Within PBEsol, Si solute at the Σ5(210)[001] STGB in fcc Cu (one solute atom per 0.86 nm²) (remark: only its sign in r2SCAN was checked against measurements) is found to have a change in Griffith work of interfacial separation per solute atom (Rice-Wang, negative if embrittling), solute kept at the site where cleavage finds it of 0.03 eV.

the gas-phase dissociative electron attachment e⁻ + SiF3(OMe) → SiF2(OMe)⁻ + F was studied in r2SCAN-D4//ωB97X-D3(BJ) (remark: not checked against measurements), where its reaction threshold energy from thermochemistry at 0 K equals 5.05 eV.

the Σ5 (310)[001] symmetric tilt grain boundary in rock-salt MgO was studied in HSE06 (remark: not checked against measurements), where its work of separation of the interface equals 1.39 J m-2.

Within r2SCAN, diffusion of the Ru vacancy along the Σ9 (221)[1-10] symmetric tilt grain boundary in CsCl-type RuAl (remark: not checked against measurements) is found to have a defect segregation energy with respect to bulk RuAl (negative = bound) of -0.76 eV.

Within PBE0-D3(BJ)/SMD//B3LYP-D4, acid hydrolysis of the Si–N bond in the silicon nitride cluster model Si(NHSiH3)F2-NHSiH3 by H3O⁺ in aqueous solution (3 further explicit waters, etchant at 1 mol/L, associative path) (remark: this method missed its lab check) is found to have a Gibbs free energy of association of the separated reactants into the reactant complex at 25 °C of 34.0 kJ/mol, a ΔG‡(TS1) vs. separated reactants (Si–O formation, 25 °C) of 58.6 kJ/mol, a G_rel of the 1st intermediate (adduct, T = 25 °C, referenced to separated reactants) of 25.2 kJ/mol, a free energy of intermediate 2 (an adduct) with respect to the isolated reactants at 25 °C of 26.1 kJ/mol, a ΔG(TS3, Si–N cleavage) vs. separated reactants at 25 °C of 33.5 kJ/mol and a ΔG of the product complex vs. separated reactants (25 °C) of -37.9 kJ/mol.

A free-standing 0.56 nm diameter [0001] nanowire of Pd2Si in P-62m (6 atoms per repeat, as Pd4Si2, 300 K, current along the wire) was studied in RPBE on rescaled r2SCAN geometries (remark: not checked against measurements; partly reconstructed from the ideal cut), where its ballistic conductance G_b equals 4.31 G₀, its Sharvin conductance per unit cross section G_Sh/A equals 1.34 ×10¹⁵ S/m², its (G_bal/A)/(G_bal/A)_bulk equals 2.83 and its CRTA conductivity divided by the bulk value at identical τ equals 3.94.

A Ga atom (neighbours O at 1.79, 1.88 and 1.92 Å; nearest metal In at 3.12 Å; 1.79 Å from the defect) with the most spin in its sphere at an O vacancy (charge +1; the missing O was bonded to 1 In and 2 Ga; nearest metals In at 1.4 Å, Ga at 1.8 Å, Ga at 3.2 Å, Ga at 3.3 Å and Ga at 3.4 Å) in amorphous In-Ga-Zn oxide (In:Ga:Zn = 1:4:1) was studied in LAK on r2SCAN geometries (remark: a learned potential made the glass; this form is never the stable one in HSE06), where its integrated s spin density within the atom's PAW sphere equals 0.057 electrons, its p-electron spin moment of the atom within its PAW sphere equals 0.076 electrons and its atomic d spin population ρ_d within the PAW radius equals 0.012 electrons.

The reaction MoCl5 → MoCl4* + Cl* at a full inhibitor layer of acetylacetone (enol) (bound by Hacac + OH* → C5H7O2* + H2O; 3.0 per nm²) on monoclinic ZrO2(-111), hydroxylated (4.5 bridging OH per nm²) (1.33 nm² cell, gas at 10 Pa) was studied in transition-state theory on HSE06-D3(BJ)//r2SCAN+rVV10 (remark: not checked against measurements; an unconfirmed saddle; the adsorbed precursor is ionized, so this holds only at about one per cell; the product can fall back, so it assumes a further step that takes 1 s; with estimated vibrations), where its lg(r_net / s⁻¹) per site, competing pathways excluded, T = 250 °C equals -11.3, its lg(r_net / s⁻¹) per site, competing pathways excluded, T = 400 °C equals -11.9 and its lg(r_net / s⁻¹) per site, competing pathways excluded, T = 550 °C equals -12.2.